DFT results

CsRbLiSb (space group P2₁/m) | SCAN+rVV10 (remark: doubtful) | hole mass (harmonic mean over directions): 2.033 m_e
AuCu₃In₂ (space group Amm2) | DFT-LDA | computed band gap: 0.00 eV
Rb2PbAs2 (space group Ibam) | PET-OMat-S (machine-learned potential) | elastic Debye temperature: 97.52 K
LaRhNiGa₂ (space group I-4m2) | HSE06 hybrid DFT | computed band gap: 0.00 eV
zinc-blende BeSe (space group F-43m) | PET-MAD-S 1.6+D3(BJ) (machine-learned potential) | mean lattice thermal conductivity at 300 K: 111.2 W/(m K) | mean lattice thermal conductivity at 300 K with a single isotope of each element: 266.2 W/(m K)
Sn₂CN₄ (space group Aea2) | vdW-DF2 | volume: 20.0 Å³ per atom
K₂SF₆ (space group Fm-3m) | DFT (PBEsol) | mean electron effective mass: 1.40 electron masses
Sc2PN (space group P4/mmm), at 4.5 GPa | r2SCAN meta-GGA | density of states within about 0.2 eV of the Fermi level: 0.061 states/eV per atom